Simulation summary

RaMg₂Pt (Cmcm) | r2SCAN+rVV10 | shear modulus 22 GPa | Young's modulus 55 GPa
Ag8Hg16PdIn7Se32 (P1) | r2SCAN+rVV10 | shear modulus 12 GPa | Young's modulus 32 GPa
Y₅HfN₄ (C2/m) | r2SCAN | shear modulus 77 GPa | Young's modulus 189 GPa
Ni₃(BO₃)₂ (Pnnm) | r2SCAN+U | shear modulus 83 GPa | Young's modulus 213 GPa
VMn₃P₄ (Pm) | r2SCAN | shear modulus 95 GPa | Young's modulus 171 GPa
Mo₃Si₄ (I4/mmm) | PBEsol | shear modulus 172 GPa | Young's modulus 412 GPa
CaCuAs (P6₃/mmc) | r2SCAN | shear modulus 50 GPa | Young's modulus 121 GPa
Mg₁₇InAl₁₁ (Cm) | r2SCAN | shear modulus 26 GPa | Young's modulus 67 GPa
Ba3Rh4Sn4 (I-43m) | r2SCAN | shear modulus 34 GPa | Young's modulus 88 GPa
SrSc₂Pt₃ (Pnma) | r2SCAN | shear modulus 31 GPa | Young's modulus 85 GPa
MnCoGe (P6₃mc) | r2SCAN | shear modulus 61 GPa | Young's modulus 158 GPa
Cr₃Si₄ (I4/mmm) | PBEsol | shear modulus 163 GPa | Young's modulus 391 GPa
ThCr2Si2-type SrCo₂Si₂ | PBEsol | shear modulus 69 GPa | Young's modulus 166 GPa
Zr₃PdC (Cmcm) | r2SCAN | shear modulus 69 GPa | Young's modulus 179 GPa
CaNi₂Si₂ (I4/mmm) | r2SCAN | shear modulus 63 GPa | Young's modulus 159 GPa
ordered Ga₀.₇₅Al₀.₂₅N (Cm) | r2SCAN | shear modulus 118 GPa | Young's modulus 296 GPa
L21 ScAu₂In | r2SCAN | shear modulus 25 GPa | Young's modulus 71 GPa
Ta₄Nb₃V (P4/mmm) | r2SCAN | shear modulus 59 GPa | Young's modulus 160 GPa
Hf4N (Pmna) | r2SCAN | shear modulus 81 GPa | Young's modulus 204 GPa
OsSi₂ (Cmce) | r2SCAN+rVV10 | shear modulus 137 GPa | Young's modulus 341 GPa
K₃Zn₂O₄ (C2/c) | r2SCAN | shear modulus 18 GPa | Young's modulus 47 GPa
NdNiRu (Imma) | r2SCAN | shear modulus 41 GPa | Young's modulus 111 GPa
CuGe3S8F48 (C2/m) | r2SCAN+rVV10 | shear modulus 7 GPa | Young's modulus 18 GPa
Sc₃MgC₄ (Immm) | r2SCAN | shear modulus 115 GPa | Young's modulus 273 GPa
Ba7In3O2 (Cmmm) | r2SCAN | shear modulus 18 GPa | Young's modulus 45 GPa
LuPt₂B (P6₂22) | r2SCAN | shear modulus 57 GPa | Young's modulus 154 GPa
Al₂Te₄O₁₁ (P2₁/c) | r2SCAN+rVV10 | shear modulus 43 GPa | Young's modulus 106 GPa
FeNbO₄ (I4₁md) | r2SCAN | shear modulus 95 GPa | Young's modulus 247 GPa
CsCl-type ScZn | r2SCAN | shear modulus 51 GPa | Young's modulus 127 GPa
La₃Ga (Pm3̄m) | r2SCAN | shear modulus 18 GPa | Young's modulus 46 GPa
Sr₃Al₂O₆ (R3̄c) | r2SCAN+rVV10 | shear modulus 48 GPa | Young's modulus 125 GPa
ordered ZnSe₀.₇₅S₀.₂₅ (R3m) | r2SCAN | shear modulus 31 GPa | Young's modulus 81 GPa